Simulation summary

## InGeTe<sub>2</sub>(11-26) surface (space group R-3m)
r2SCAN+rVV10 results
electron work function: 4.4 eV

## Ta-Os compound Ta<sub>3</sub>Os (space group P4/mmm), (102) surface
DFT-r2SCAN results
electron work function: 4.7 eV